r2SCAN-D4/SMD//B3LYP-D4 gives the aqueous reaction SiF3(CH3) + HF → CH4 + SiF4 (undissociated molecules at 1 mol/L in pure water, no explicit solvent) (remark: checked against only a few measurements; the continuum hydrates HF too weakly) a free energy of reaction ΔGr (T = 25 °C) of -101.4 kJ/mol. ωB97M-V/SMD//B3LYP-D4 gives the rupture of the Si–N bond of Si(OSiH₃)₃-NHSiH₃ (a model cluster for silicon oxynitride) by a water molecule with the aid of H₃PO₄ in aqueous solution (plus 3 explicit H2O, etchant conc. 1 M, proceeding associatively) (remark: this method missed its lab check) an E_elec(RC) rel. to isolated reactants of -36.9 kJ/mol, a ΔE_elec of TS1 (Si-O formation) vs. separated reactants of -16.9 kJ/mol, an electronic energy of the first intermediate (adduct) relative to the separated reactants of -32.7 kJ/mol, a relative electronic energy of TS2 (H transfer, separated reactants as zero) of -20.7 kJ/mol, an electronic energy of the second intermediate (adduct) relative to the isolated reactants of -56.9 kJ/mol and an electronic energy change from the separated reactants to transition state 3 (Si-N bond dissociation) of -44.0 kJ/mol.